{"formula": "(112)-oriented W3V3B8 surface", "sg": "Pmm2, No. 25", "xc": "DFT-r2SCAN", "surface energy [J/m2]": 2.49}
{"formula": "(10-2)-oriented Bi2Pb5S8 surface", "sg": "C2/m, No. 12", "xc": "DFT-r2SCAN", "surface energy [J/m2]": 0.31}
{"formula": "(010)-oriented Ti3ZrN4 surface", "sg": "Cmmm, No. 65", "xc": "r2SCAN+rVV10", "surface energy [J/m2]": 1.79}
{"formula": "(061)-oriented CoYSi2 surface", "sg": "Cmcm, No. 63", "case": "treated as non-magnetic", "xc": "DFT-r2SCAN", "surface energy [J/m2]": 1.68}
{"formula": "LaNi2Al3", "sg": "Cmcm", "case": "(110) surface, no spin", "xc": "DFT-r2SCAN", "surface energy [J/m2]": 1.53}
{"formula": "(170)-oriented Ir2Sc3Ge3 surface", "sg": "Cmcm, No. 63", "xc": "DFT-r2SCAN", "surface energy [J/m2]": 1.37}
{"formula": "Pd5Sn", "sg": "Cmme", "case": "(023) surface", "xc": "RPBE", "surface energy [J/m2]": 0.98}
{"formula": "(111)-oriented L21 AlZrNi2 surface", "case": "treated as non-magnetic", "xc": "DFT-r2SCAN", "surface energy [J/m2]": 2.09}
{"formula": "Rh2NiSn", "sg": "Fm-3m", "case": "(111) surface", "xc": "DFT-r2SCAN", "surface energy [J/m2]": 1.80}
{"formula": "(0001)-oriented BiLiNa surface", "sg": "P-62m, No. 189", "xc": "r2SCAN+rVV10", "surface energy [J/m2]": 0.50}
{"formula": "(112)-oriented Zn3LaAs3 surface", "sg": "Pnma, No. 62", "xc": "r2SCAN+rVV10", "surface energy [J/m2]": 0.82}
{"formula": "(010)-oriented CuNiSc surface", "sg": "Imma, No. 74", "case": "treated as non-magnetic", "xc": "DFT-r2SCAN", "surface energy [J/m2]": 1.87}
{"formula": "(40-1)-oriented ZrCu2Te3 surface", "sg": "C2/m, No. 12", "xc": "DFT-PBEsol", "surface energy [J/m2]": 0.29}
{"formula": "(114)-oriented MgGeSb2 surface", "sg": "I-42d, No. 122", "xc": "r2SCAN+rVV10", "surface energy [J/m2]": 0.65}
{"formula": "(310)-oriented CdHg2SeS2 surface", "sg": "Cmc2_1, No. 36", "xc": "DFT-r2SCAN", "remark": "perhaps lowered by a distortion", "surface energy [J/m2]": 0.25}
{"formula": "(021)-oriented SnCdSbP surface", "sg": "Cc, No. 9", "xc": "r2SCAN+rVV10", "surface energy [J/m2]": 0.57}
{"formula": "(101)-oriented InCu2BS4 surface", "sg": "I-4, No. 82", "xc": "DFT-r2SCAN", "surface energy [J/m2]": 0.38}
{"formula": "(011)-oriented Ni7Ta3 surface", "sg": "P-1, No. 2", "case": "treated as non-magnetic", "xc": "DFT-r2SCAN", "surface energy [J/m2]": 2.79}
{"formula": "KBi(CO3)2", "sg": "C2/c", "case": "(11-2) surface", "xc": "DFT-r2SCAN", "surface energy [J/m2]": 0.31}
{"formula": "(110)-oriented Sn7MnO16 surface", "sg": "Immm, No. 71", "xc": "DFT-r2SCAN", "surface energy [J/m2]": 1.39}
{"formula": "(112)-oriented CdCuAgSiTe4 surface", "sg": "I-4, No. 82", "xc": "r2SCAN+rVV10", "surface energy [J/m2]": 0.55}
{"formula": "(11-1)-oriented CrAl15Y16O48 surface", "sg": "P-1, No. 2", "xc": "DFT-r2SCAN", "surface energy [J/m2]": 1.67}
{"formula": "(11-23)-oriented Re2Hf surface", "sg": "P6_3/mmc, No. 194", "xc": "DFT-r2SCAN", "surface energy [J/m2]": 3.24}
{"formula": "(10-13)-oriented Zr2HfN3 surface", "sg": "P-3m1, No. 164", "xc": "DFT-r2SCAN", "surface energy [J/m2]": 1.91}
{"formula": "(001)-oriented Ni2ZnO4 surface", "sg": "I4_1/a, No. 88", "xc": "DFT-r2SCAN", "surface energy [J/m2]": 1.31}
{"formula": "(001)-oriented Ga2Pd2La surface", "sg": "P4/nmm, No. 129", "xc": "DFT-r2SCAN", "surface energy [J/m2]": 1.26}
{"formula": "olivine-type CaYGaO4", "sg": "Pnma", "case": "(121) surface", "xc": "DFT-r2SCAN", "remark": "may be polar", "surface energy [J/m2]": 1.48}
{"formula": "(110)-oriented Ir5CoSc2B2 surface", "sg": "P4/mbm, No. 127", "case": "treated as non-magnetic", "xc": "DFT-r2SCAN", "surface energy [J/m2]": 2.46}
{"formula": "1T-ZrS2", "sg": "P-3m1", "case": "(0001) surface", "xc": "r2SCAN+D4", "surface energy [J/m2]": 0.11}
{"formula": "Mg5Se4S", "sg": "Cmc21", "case": "(170) surface", "xc": "DFT-r2SCAN", "surface energy [J/m2]": 0.53}
{"formula": "(221)-oriented TiHf2Si2 surface", "sg": "P4/mbm, No. 127", "xc": "DFT-r2SCAN", "surface energy [J/m2]": 2.21}
{"formula": "tausonite (TiSrO3)", "case": "(210) surface plane", "xc": "DFT-r2SCAN", "surface energy [J/m2]": 1.26}